Computed values

gaseous CH2SiMe3⁺ (singlet, rearranged, cation of: trimethylsilylmethyl radical) was studied in ωB97X-D3(BJ), where its q_Hirshfeld(Si) equals 0.61 e.